cubic ScTaRu2 in #225, (110)-oriented surface, 11.1 Å film; PBE (remark: doubtful: it includes the strain energy of another functional's geometry); γ_surf: 2.31 J m⁻²